First-principles data

ωB97X-D3(BJ) run on gaseous Ti(CF3)4⁻, doublet, anion of: tetrakis(trifluoromethyl)titanium finished: Ti-C distance (center to ligand) = 2.190 Å, smallest C-Ti-C angle = 103 degrees, largest C-Ti-C angle = 112 degrees